LiBeN in P2_1/c by r²SCAN => bulk modulus 99 GPa
Lu4Ag4O9 in Cm by r²SCAN => energy change from FM to the most stable non-FM ordering -29 meV per magnetic atom
Co2ZrAl in Fm-3m by PBE => theoretical density 7.01 g/cm³, formation energy with respect to competing phases -36 meV/atom, E_coh 5.44 eV/atom, density of states at the Fermi energy 0.36 per eV per atom
LaBr in Fm-3m by PBE => net magnetic moment μ 0.00 μ_B/atom
LiTi2Si2 in P4/mbm by r²SCAN => net magnetic moment μ 0.00 μ_B/atom
LiFe2OF5 in I4_1md by r²SCAN+U => V/N 10.8 Å3/atom
BiCuSeCl2 in Pnma, compare: mixture by LDA => volume V calculated within the local density approximation (LDA) 21.52 Å3/atom, E_form calculated within the LDA -0.690 eV/atom
KScTi2O6 in Pc by r²SCAN+U => net magnetic moment μ 0.00 μ_B/atom
MnFeO2 in P-3m1 by r²SCAN+U+rVV10 => V/N 10.5 Å3/atom
Ba2RhZn3 in P6_3/mmc by r²SCAN => theoretical density 6.46 g/cm³, formation energy with respect to competing phases 51 meV/atom, E_coh 2.61 eV/atom, density of states at the Fermi energy 0.59 per eV per atom
haydeeite (Cu3Mg(OH)6Cl2) by PBEsol => largest transfer integral within the frontier d-band manifold 0.072 eV, spread in frontier d-orbital energies εd 0.00 eV, bandwidth W of the frontier d band 0.75 eV, dimension of the network formed by the dominant hoppings tij 2
Cs2HfF6 in Fm-3m by r²SCAN => centroid of the occupied Cs p-projected density of states -3.90 eV